DFT results

Q: What does LAK on r2SCAN geometries give for an O atom (neighbours Ga at 1.81 Å (which has 4 O), Ga at 1.96 Å (5 O), Ga at 2.01 Å (4 O); 2.83 Å from the defect) at an O vacancy holding two H (charge +1; as one H on metal and a hydroxyl; the missing O was bonded to 3 Ga; nearest metals Ga at 1.9 Å, Ga at 1.9 Å, Ga at 2.5 Å, Ga at 3.3 Å and Ga at 3.5 Å) in Ga₂O₃ in the amorphous state (remark: a learned potential made the glass; this form is never the stable one in HSE06)?
A: The net s spin on the atom (in its PAW sphere) is 0.011 electrons and the net p spin on the atom (in its PAW sphere) is 0.069 electrons.

Task: estimate the RPBE//rev-vdW-DF2 result for Ti(NH)I(a) → TiI(a) + NH(a), TiN(100), N/Ti termination.
Answer: activation barrier from the adsorbed reactant 2.44 eV

Task: estimate the ωB97X-D3(BJ) result for the gas-phase reaction HfI4 + cyclo[NHSiH2NHSiH2] → Hf(NHSiH2NHSiH2I)I3 (second reactant: a molecular model of a silazane ring of two Si; surface modeled: silicon nitride) (remark: the new group bends back onto the metal, which a surface may not allow).
Answer: Hf-I distance (broken bond, in the product) 5.75 Å, Hf-I Mayer bond order (broken bond, in the product) 0.00, Hf-N distance (new bond in the product) 2.03 Å, Hf-N Mayer bond order (new bond in the product) 1.10, Si-I distance (new bond in the product) 2.43 Å and Si-I Mayer bond order (new bond in the product) 1.13

Q: What does HSE06 on r2SCAN geometries give for an O atom (bonded to 3 In and 1 Ga at 1.78 to 2.43 Å) in amorphous InGaZnO₄ with a low mass density of 5.53 g cm⁻³ (undefected host, quenched structure no. 3) (remark: such values missed their lab check; a learned potential made the glass)?
A: The quadrupole coupling C_Q of ¹⁷O is -3.54 MHz.

Task: estimate the HSE06 on r2SCAN geometries result for an O atom (neighbours Zn at 1.97 Å (which has 4 O), Zn at 2.03 Å (5 O), In at 2.16 Å (6 O), In at 2.17 Å (6 O); 2.36 Å from the defect) at interstitial H (charge 0; as H on metal; nearest metals Zn at 1.8 Å, Zn at 1.9 Å, Zn at 2.4 Å, In at 2.6 Å and In at 2.9 Å) in amorphous In-Zn-O with In:Zn = 2:1 (remark: a learned potential made the glass; the structure isn't a minimum in HSE06; this form is never the stable one in HSE06).
Answer: isotropic ¹⁷O hyperfine coupling -21.7 MHz, principal ¹⁷O hyperfine value (smallest in size) -8.0 MHz, principal ¹⁷O hyperfine value (middle in size) -8.2 MHz and principal ¹⁷O hyperfine value (largest in size) -48.9 MHz

Q: What does rev-vdW-DF2 give for PCl3 adsorbed on bare NiAl(110) (coverage 1.08 per nm², intact) (remark: the same calculation in r2SCAN+rVV10 missed its lab check; at best metastable, as a reacted form is lower in r2SCAN+rVV10)?
A: The adsorption energy (negative if bound) is -1.12 eV.

Task: estimate the a collision-limit estimate on ωB97M-V//PBE0-D3(BJ) result for the gas-phase reaction WF2Cl4 → WFCl4 + F (remark: not checked against measurements).
Answer: log10 of an upper bound on the high-pressure rate constant in s⁻¹ (200 °C) -21.8, log10 of an upper bound on the high-pressure rate constant in s⁻¹ (300 °C) -14.8 and log10 of an upper bound on the high-pressure rate constant in s⁻¹ (400 °C) -9.9

Q: What does PBE0-D3(BJ)//ωB97X-D3(BJ) give for the reaction GeH₂(SiH₃)(g) → GeH₂(g) + SiH₃(g) (remark: not checked against measurements)?
A: The bond dissociation energy at 0 K is 2.15 eV.

Task: estimate the r2SCAN+rVV10 result for (001)-oriented polar orthorhombic Hf₀.₅Zr₀.₅O₂ (space group Pca2_1) between short-circuited boron-terminated TiB₂(0001) electrodes (8 cation layers thick, ordered alloy, AlB₂-type TiB₂ strained to match the film, abrupt interfaces, single domain, polarization relative to cubic fluorite) (remark: not checked against measurements).
Answer: out-of-plane electric field in the film (negative if it opposes the polarization) 3.6 MV/cm

Q: What does optB88-vdW//rev-vdW-DF2 give for the reaction Mo(N(CH3)2)* → Mo* + N(CH3)2* on Mo(110) precovered with 10.7 O per nm² (1.12 nm² surface supercell) (remark: the same calculation in rev-vdW-DF2 missed its lab check on clean surfaces' barriers; the layer has a lower arrangement that the search missed; the barrier may be too high, as the path starts above the reactants' lowest state; the layer rearranges into a higher form than its reference, and a lower one may exist)?
A: The reverse activation barrier from the separately adsorbed products is 1.17 eV and the energy of the transition state less that on the clean surface, both relative to the gas is 1.32 eV.

Q: What does RPBE//rev-vdW-DF2 give for the bond scission of adsorbed CCC(C)O that gives CCCC* and O* on ruthenium (101̄1)?
A: The activation barrier from the adsorbed reactant is 1.58 eV.

Q: What does r2SCAN+rVV10 give for Pmn21-HfO₂ (polar orthorhombic) as a freestanding (110) slab 5 cation layers thick (indexed with a = 3.4 Å, b = 5.1 Å, c = 3.8 Å, no adsorbates) (remark: not checked against measurements)?
A: The polar displacement in the film's middle as a share of the bulk's (along the bulk's direction) is 102 %, the polar displacement of the cations relative to the anions in the film's middle (in-plane magnitude) is 0.319 Å and the polar displacement of the cations relative to the anions in the film's middle (out-of-plane magnitude) is 0.000 Å.

Q: What does r2SCAN+rVV10 give for one NH3 molecule on free-standing monolayer h-BN with a triangular nine-atom hole (six B and three N) whose 9 rim atoms each carry one H (at the saddle point for passage through the sheet)?
A: The harmonic wavenumber of the guest with the sheet held still (7th highest mode) is 327 cm-1, the harmonic wavenumber of the guest with the sheet held still (8th highest mode) is 209 cm-1, the harmonic wavenumber of the guest with the sheet held still (9th highest mode) is 155 cm-1, the harmonic wavenumber of the guest with the sheet held still (10th highest mode) is 126 cm-1 and the imaginary wavenumber along the path with the sheet held still is 133 cm-1.

Q: What does r2SCAN+rVV10 give for an Al atom (in CH3Al; bonded to C, and to 3 Si of the surface) of reacted AlHMe2 (split into CH4Al (on Si) and CH3 (on Si)) on bare Si(100), with buckled dimers (p(2×2)) (coverage 0.85 per nm²) (remark: other products may be lower)?
A: The bond length Al-C is 1.94 Å, the shortest bond length Al-Si (to the surface) is 2.59 Å, the longest bond length Al-Si (to the surface) is 2.69 Å and the height above the adsorbate-free surface's top heavy atom is 1.4 Å.

Q: What does PBEsol + non-self-consistent spin-orbit coupling on rescaled r2SCAN geometries give for a free-standing 0.47 nm thick (111) film of Ag (space group Fm-3m) (2 atomic layers, 300 K, current along [1-21]) (remark: not checked against measurements)?
A: The ballistic conductance per width is 5.74 G₀/nm, the ballistic conductance per cross-sectional area is 0.950 ×10¹⁵ S/m², the ratio to the bulk's ballistic conductance per area is 1.07 and the ratio to the bulk's conductivity (at the same constant relaxation time) is 1.05.

Q: What does r2SCAN+rVV10 give for monoclinic (P21/c) Hf0.5Zr0.5O2 with Al on 6.25% of the cation sites and compensating vacancies on 1.56% of the O sites (clamped to the polar phase's (001) plane at -1% biaxial strain, in its own lowest orientation, one quasi-random Hf15Zr15Al2O63 cell)?
A: The effective coordination number of Al is 5.2, the mean bond length of Al is 1.920 Å, the effective coordination number of Hf is 6.6, the mean bond length of Hf is 2.115 Å, the effective coordination number of Zr is 6.5 and the mean bond length of Zr is 2.122 Å.

Q: What does ωB97M-V//r2SCAN+rVV10 give for the reaction O-H* + MoO2(acac)2 → O-MoO2(acac)* + Hacac (MoO2(acac)2 = bis(acetylacetonato)dioxomolybdenum) on amorphous TiO2 with 4.1 OH per nm² (1.46 nm² cell) (remark: r2SCAN+rVV10 missed its lab check on barriers; a lower path may exist; one patch of a glass that a learned potential made; the saddle may be that of another motion)?
A: The transition-state energy (relative to the separated reactants) is -0.83 eV.

Q: What does r2SCAN+rVV10 give for an O atom (bonded to C, and to Al of the surface) of intact adsorbed benzaldehyde on non-crystalline Al₂O₃ carrying 7.2 OH per nm² of surface (θ = 0.90 nm⁻²) (remark: one small patch, and a learned potential made the glass; the surface is metastable, as it has a lower form)?
A: The bond length O-C is 1.24 Å, the bond length O-Al (to the surface) is 2.00 Å and the height above the adsorbate-free surface's top heavy atom is 0.0 Å.

Q: What does r2SCAN+SOC + Boltzmann transport with a constant mean free path give for hexagonal SrAg₅ (space group P6/mmm, No. 191) (r2SCAN-optimized geometry) (remark: the same calculation in r2SCAN missed its lab check)?
A: The apparent carrier density from the size of the mean Hall coefficient at 295 K is 3.00 ×10²² cm⁻³ and the Hall mobility at 295 K per nm of mean free path is 1.74 cm²/(V s).

Q: What does r2SCAN give for an O atom (bonded to 2 Ga and 1 Zn; 3.11 Å from the defect) at interstitial H (charge +1; as a hydroxyl; nearest metals Ga at 2.3 Å, Zn at 2.3 Å, Ga at 2.4 Å, Ga at 2.6 Å and Zn at 2.8 Å) in amorphous Ga-Zn oxide (Ga:Zn = 1:1) (remark: such values missed their lab check; a learned potential made the glass)?
A: The quadrupole coupling C_Q of ¹⁷O is 4.45 MHz and the field-gradient asymmetry η is 0.27.

Q: What does DD-PBE0 give for interstitial H in amorphous In-Ga-Zn-O with an In:Ga:Zn atomic ratio of 2:1:1 (Fermi level at the conduction band edge, relative to ½H₂) (remark: a learned potential made the glass; the activation energy is too high, to judge by measurements)?
A: The standard deviation over samples of the lowest formation energy plus long-range migration barrier (charge +1) is 0.08 eV.

Q: What does r2SCAN+rVV10 give for coherently strained Zn on Mo(100) (θ = 3 ML) (remark: the slab's magnetism may be an artefact)?
A: The work function is 3.85 eV, the shortest distance from the first layer to substrate Mo is 2.69 Å, the Bader charge per atom of the first layer is -0.10 e and the magnitude of the top layer's Hirshfeld spin moment per atom is 0.00 μB.

Q: What does LAK on r2SCAN geometries give for an O atom (bonded to 3 In and 1 Ga; 3.59 Å from the defect) at interstitial H (charge -1; as a hydroxyl; nearest metals Ga at 2.4 Å, Zn at 2.6 Å, In at 2.7 Å, Ga at 2.8 Å and In at 2.9 Å) in amorphous oxide with a metal composition of In:Ga:Zn = 3:2:1 (remark: such values missed their lab check; a learned potential made the glass; it may ionize in a larger cell; metals trap two of the electrons, and in HSE06 such forms are almost never as stable as charge +1)?
A: The quadrupole coupling C_Q of ¹⁷O is -2.21 MHz.

Q: What does RPBE//rev-vdW-DF2 give for SiH₃N(C(CH₃)(NCH₃))(CH₃) adsorbed on Co/Si-terminated CoSi(100) (remark: the same calculation in rev-vdW-DF2 missed its lab check; some starts fell apart, so it may be short-lived)?
A: The adsorption energy (negative if bound) is -1.03 eV and the formation energy (against CH4(g), NH3(g), SiH4(g) and H2(g)) is 4.24 eV.

Task: estimate the transition-state theory on optB88-vdW//r2SCAN+rVV10 result for the reaction MoF6 → MoF5* + F* at a full inhibitor layer of aniline (bound by aniline → C6H6N* + ½ H2; 2.0 per nm²) on bare W(110) (1.48 nm² cell, gas at 10 Pa) (remark: not checked against measurements; an unconfirmed saddle; other bonds change too; with estimated vibrations).
Answer: log10 of the net rate per site in s⁻¹, ignoring competing reactions (250 °C) 4.2, log10 of the net rate per site in s⁻¹, ignoring competing reactions (400 °C) 4.1 and log10 of the net rate per site in s⁻¹, ignoring competing reactions (550 °C) 3.8

Q: What does ωB97M-V//ωB97X-D3(BJ) give for dissociative electron attachment to gas-phase GeOF₂ yielding GeOF⁻ + F (remark: not checked against measurements)?
A: The thermochemical threshold energy at 0 K is 1.10 eV.

Q: What does ωB97M-V//ωB97X-D3(BJ) give for the gas-phase ion-pair formation e⁻ + Ca(allyl) → Ca⁺ + allyl⁻ + e⁻ (remark: not checked against measurements)?
A: The thermochemical threshold energy at 0 K is 7.07 eV.

Q: What does HSE06 give for Ag at an interstitial site (Agᵢ) in indium phosphide (remark: a lower state may be missing; this method missed its lab check)?
A: The highest stable charge is 1 e and the lowest stable charge is 0.00 e.

Q: What does a collision-limit estimate on PBE0-D3(BJ) give for the gas-phase reaction InMe2(CH2Ph) → InMe2 + CH2Ph (remark: not checked against measurements)?
A: The log10 of an upper bound on the high-pressure rate constant in s⁻¹ (200 °C) is -3.6, the log10 of an upper bound on the high-pressure rate constant in s⁻¹ (300 °C) is 0.5 and the log10 of an upper bound on the high-pressure rate constant in s⁻¹ (400 °C) is 3.3.

Q: What does r2SCAN-D4//ωB97X-D3(BJ) give for the gas-phase electron-impact dissociative ionization e + MoClI → MoI⁺ + Cl + 2e (remark: not checked against measurements)?
A: The thermochemical threshold energy at 0 K is 11.74 eV.

Q: What does r2SCAN give for the Σ35 (513)[11-2] symmetric tilt grain boundary in rock-salt HfN?
A: The radius of the largest interstitial hole, to the nearest nucleus is 2.18 Å.

Task: estimate the rev-vdW-DF2 result for O2 adsorbed on Sc/Si-terminated ScSi(010) (axes c < a < b) (remark: the program warned about an electronic state).
Answer: zero-point energy change on adsorption 0.04 eV, net Bader charge on the adsorbate -1.25 e, work function change on adsorption (one adsorbate per 1.16 nm²) 0.76 eV and highest harmonic wavenumber of the adsorbate 899 cm-1